{"formula": "Pb4SnSe5", "sg": "R-3m", "case": "(11-20) surface, 6.6 Å film", "xc": "r2SCAN", "ionization energy [eV]": 4.07}